WC (P-6m2), V_W–Cl complex, Cl coordinated by 5 W and 5 C, host C displaced from the lattice sites | r2SCAN meta-GGA (remark: not checked against measurements; the small cell strains the interstitial, raising its energy) | ZPE-uncorrected E_bind(Cl_i–vacancy) with attraction taken as positive: 6.61 eV | binding energy E_b between the vacancy and the Cl interstitial (zero-point vibrations included, positive if binding is favourable): 6.62 eV